{"formula": "GeSiO4", "sg": "C2, No. 5", "case": "under uniaxial strain of +1.2% in the [100] direction", "xc": "DFT (PBE)", "E_strain [meV atom⁻¹]": 0.255, "uniaxial stress σ (positive in tension) [GPa]": 0.679}
{"formula": "FeCo4", "sg": "I4/mmm, No. 139", "case": "under uniaxial strain of -2% in the [100] direction", "xc": "MACE-MPA-0 (machine-learned potential)", "E_strain [meV atom⁻¹]": 2.037, "uniaxial stress σ (positive in tension) [GPa]": -3.056}